## zinc-blende GaAs [F-43m], Mo on Ga's site, in its lowest form at each charge
r²SCAN results
principal value of the isotropic elastic dipole tensor, P, for q = +1 and E_F = E_VBM (positive = expansive): 2.4 eV

## indium phosphide, magnesium on the indium site, ground-state structure at each charge state q
DD-r2SCAN results
principal value of the isotropic elastic dipole tensor, P, for q = -1 and E_F = E_VBM (positive = expansive): -1.3 eV